First-principles data

| Formula | Symmetry | Case | Theory | Remark | γ_surf [J/m²] |
|---|---|---|---|---|---|
| BeV2O4 | P21/c, monoclinic | (011)-oriented surface | r²SCAN+U | - | 1.71 |
| BeGaAlO4 | Imma, orthorhombic | (001)-oriented surface | r2SCAN meta-GGA | - | 1.35 |
| CaCdIn4Se4S4 | F-43m, cubic | (210)-oriented surface | r²SCAN+rVV10 | perhaps lowered by a distortion | 0.52 |
| Hf2ZrTa2FeOs6Ir3Al5 | P1, triclinic | (20-1)-oriented surface, no spin | r2SCAN meta-GGA | may be polar | 2.80 |
| Zn9In14Te6Se24 | C2 | (130) surface | r²SCAN+rVV10 | - | 0.47 |
| RbKSn2O3 | R-3m, rhombohedral | (01-15)-oriented surface | r2SCAN meta-GGA | - | 0.43 |
| Ti4Nb2HgB10O2 | P-6m2, hexagonal | (0001)-oriented surface | r2SCAN meta-GGA | - | 0.20 |
| TiTaAl2 | I4/mmm, tetragonal | (101)-oriented surface | r2SCAN meta-GGA | - | 2.33 |